| formula | system | functional | remark | result |
|---|---|---|---|---|
| Mn_5 on clean distorted-cubic TaN(100) | lowest form found, unreacted with the surface | PBEsol | the same calculation in r2SCAN+rVV10 missed its lab check; rests on an intact structure that is metastable against reacting with the surface; a soft, vacancy-free slab, unlike the real crystal | energy per atom to break the cluster up completely into isolated adatoms on the surface 0.88 eV; ΔE for detaching one adatom to infinite separation on the surface 1.51 eV; fragmentation energy, N → 3 + 2 atoms, both fragments adsorbed 1.77 eV |
| C2H4 on Ni-terminated δ-Ni2Si(100), axes b < a < c | - | detailed balance with unit sticking on rev-vdW-DF2 | this method missed its lab check on binding energies | log10(kd/s⁻¹) for desorption at 200 °C 2.3; log10(kd/s⁻¹) for desorption at 300 °C 4.6; log10(kd/s⁻¹) for desorption at 400 °C 6.2 |
| adsorbed Al(C2H5)Cl2 on Al/Co-terminated CoAl(110) | - | detailed balance with unit sticking on rev-vdW-DF2 | this method missed its lab check on binding energies; some starts fell apart, so it may be short-lived | log10(kd/s⁻¹) for desorption at 200 °C -1.8; log10(kd/s⁻¹) for desorption at 300 °C 1.5; log10(kd/s⁻¹) for desorption at 400 °C 3.7 |
| indium zinc oxide (amorphous, 2 In per 1 Zn) | In atom (bonded to 4 O and 1 H; to 5 O without the defect; 1.96 Å from the defect) at interstitial H (charge -1; as H on metal; nearest metals Zn at 1.7 Å, In at 2.0 Å, Zn at 2.7 Å, In at 2.8 Å and In at 3.2 Å) | HSE06 on r²SCAN geometries | such values missed their lab check, which had only other elements; a learned potential made the glass; usually not the lowest form at this charge | QCC C_Q for In-115 -225 MHz |
| gas-phase dissociative electron attachment e⁻ + SnMe3F → SnMe2F⁻ + CH3 | - | CCSD(T)//ωB97X-D3(BJ) | not checked against measurements | thermodynamic threshold energy at 0 K 0.84 eV |
| amorphous In-Ga-Zn oxide (In:Ga:Zn = 1:3:2) | O atom (bonded to 2 Ga and 1 Zn at 1.84 to 2.00 Å), defect-free, quenched sample 3 | r²SCAN with semicore states | such values missed their lab check; a learned potential made the glass | ¹⁷O quadrupole coupling constant (C_Q) 4.55 MHz |
| Zr at the Σ11 (332)[1-10] symmetric tilt grain boundary in bcc Mo | substituting on the most open Mo site, one solute atom per 0.93 nm² | r2SCAN | this method missed its lab check | segregation energy from substitutional solution in bulk molybdenum (negative when the solute is bound) -0.81 eV |
| a-SiO2 with an OH site density of 4.1 sites/nm² | reaction O-H* + Hf(MeCp)2Me(OMe) → O-Hf(MeCp)2(OMe)* + CH4 (Hf(MeCp)2Me(OMe) = methoxo(methyl)bis(methylcyclopentadienyl)hafnium) at a full inhibitor layer of butylphosphonic acid (bound by BuPO3H2 + OH* → PC4H10O3* + H2O; 3.4 per nm²), less one molecule per cell,, 1.45 nm² cell, gas at 10 Pa | transition-state theory on ωB97M-V//r²SCAN+rVV10 | not checked against measurements; a spectator ligand has slipped on or left its metal; one patch of a glass that a learned potential made; the slab has a lower form; with estimated vibrations | log10 of the forward rate constant from the adsorbed state (s⁻¹) at 250 °C -3.2 |